DFT results

We ran r2SCAN on HSE06 geometries on interstitial Cu paired with Sr substituting for Hf in monoclinic hafnium oxide [P2_1/c, no. 14] (charge 0, spin 1/2, about C1 symmetry, nucleus: Cu with 4 O at 1.90 to 1.93 Å and 2 Hf at 2.55 Å, part of the defect and with the most spin) (remark: transition-metal guests' couplings missed their lab check; much of the isotropic part may be the PAW potential's error; the orbital term is left out, and may be large) and found that its A_iso(⁶³Cu) is -356 MHz.
We ran r2SCAN+rVV10 on GaMe3 adsorbed on AlN(0001), with three F for every four top Al atoms (coverage 1.00 per nm², reacted: split into GaC2H6 (on Al and F) and CH3 (on Al), 1 Ga-C bond opened) (remark: not checked against measurements; the slab has an unscreened polarization field; other products may be lower) and found that its reaction energy for chemisorption from the gas, with reaction at the surface (negative = exothermic) is -2.99 eV.
When the gas-phase formation of InI3 and CH4 from In(CH3)I2 and HI by protonolysis is calculated with ωB97M-V//ωB97X-D3(BJ) (remark: this method missed its lab check on activation energies), the 298 K activation enthalpy for the singlet channel measured from the separated-reactant asymptote is 53.5 kJ mol⁻¹.
When Zr substituting for Zn in cubic ordered Mg0.125Zn0.875Se [F-43m, no. 216] (an ordered alloy, on the 4b site with 4 Se neighbours at a mean 2.47 Å) is calculated with DD-RSH-CAM (remark: less sure for a partly filled d or f shell), the (+2/+1) level relative to the valence band maximum is 1.63 eV, the (+2/+1) level's depth below the conduction band minimum is 1.58 eV, the (+1/0) level relative to the valence band maximum is 2.60 eV and the (+1/0) level's depth below the conduction band minimum is 0.60 eV.
When perovskite BaTiO3 with 2 In for Ti and 1 O vacancy in 8 formula units (lowest arrangement found, stress-free, space group P1, pseudocubic axes a ≤ b ≤ c, single domain at 0 K and fixed strain) is calculated with r2SCAN+rVV10 with PBEsol's Born charges and ε∞ (remark: this method missed its lab check), the effective dielectric constant along the c axis over a ±1 MV/cm field range is 30.3, the P(1 MV/cm) − P(0) along c in the stiffer sense is 2.35 μC/cm2, the volumetric energy density stored at a c-axis bias of 1 MV/cm of the stiffer polarity is 1.16 J/cm³, the field-induced polarization at 1 MV/cm along c (softer field polarity) is 2.83 μC/cm2 and the W_st at 1 MV/cm (field along the softer of ±c) is 1.48 J/cm³.
When Zr on Au's site in Au [Fm-3m] is calculated with DFT-PBEsol (remark: this method missed its lab check), the triply degenerate eigenvalue of the elastic dipole tensor (> 0 for dilatation of the crystal) is 3.9 eV.
We ran hybrid DFT (HSE06) on Se substituting for F in cubic CaF2 (calcium fluoride) [Fm-3m, no. 225] (remark: not checked against measurements) and found that its ZPL energy for hole capture by the -1 charge state is 5.09 eV, its structural relaxation energy after a defect of charge -1 captures a hole is 1.35 eV, its average vibrational quantum for hole capture by a center of charge -1 is 47 meV, its lower limit of the Huang-Rhys parameter for hole capture at q = -1 is 28.5, its classical energy barrier for hole capture by multiphonon emission at charge -1 is 2.60 eV and its E_em (radiative h⁺ capture, initial charge -1) is 3.74 eV.
When Ge on Zr's site in amorphous ZrB2 (mean over sites) is calculated with DFT (r2SCAN) (remark: not checked against measurements; a learned potential made the glass; some hops end in hardly any well; sites were chosen for an easy hop of the host's atom), the ΔE‡ for the hop into a neighboring Zr vacancy is 0.50 eV.
We ran DFT (r2SCAN) on an extra B atom in amorphous Ti35Si22N43 (in one cell, at the most stable site, with nearby atoms Si 1.96, Si 1.99, Si 2.01, Si 2.28, Ti 2.45, Ti 2.73, Ti 2.78 Å away, without zero-point energy) (remark: not checked against measurements; a learned potential made the glass) and found that its heat of solution per atom at the most favorable site, relative to α-rhombohedral B is -0.68 eV.
We ran r2SCAN+rVV10 on a non-defective Si-N bond near the Si3N4-on-Al0.25Ga0.75N interface (polar faces) (1.1 Å into the amorphous Si3N4 from interface 2, the N face, (000-1), of Al0.25Ga0.75N against Si3N4, total charge 0, reaction: Si-N + HF → Si-F + H-N) (remark: one path at one site in one model; the bonds that change differ from those named; may include a change elsewhere in the stack; not checked against measurements) and found that its activation energy of the forward reaction is 3.15 eV, its E_TS − E_FS is 3.44 eV and its reaction energy, ΔE is -0.29 eV.
We ran optB88-vdW//rev-vdW-DF2 on the reaction MoF6* → MoF5* + F* on Si-terminated Mo3Si(110) precovered with 17.7 Mo per nm² (1.35 nm² cell) (remark: the same calculation in rev-vdW-DF2 missed its lab check on clean surfaces' barriers; it may split as it lands; no saddle, as the path falls straight to the products) and found that its barrier along the proposed path, relative to the adsorbed reactant is 0.02 eV.
We ran ωB97M-V/C-PCM//B3LYP-D4 on the aqueous cleavage of the Si-O bond of SiF-O at a corner of the prism Si6O9, on the edge between its two triangles, whose other corners bear H (a cluster model of SiO2) by HF (3 further explicit waters, etchant at 1 mol/L, associative path) (remark: this method missed its lab check) and found that its ΔG‡ of TS4 (Si–O bond scission) measured from the separated reactants at 25 °C is 47.1 kJ mol⁻¹ and its Gibbs free energy of the product complex relative to the separated reactants at 25 °C is 28.7 kJ mol⁻¹.